Simulation summary

crystal	symmetry	functional	result
Li2Pb2Te3	P-3m1	r2SCAN	electronic permittivity 11.53; lowest optical vibration at Γ 37 cm⁻¹; highest vibration at Γ, with the longitudinal shift 372 cm⁻¹; mean frequency of the polar vibrations 41 cm⁻¹
AsFe2KSe	Amm2	HSE06	calculated band gap 1.75 eV
O3PbZr	Amm2	r2SCAN	mean electron mass 0.37 m_e
LiNbO2	P63/mmc	r2SCAN	density 5.75 g/cm³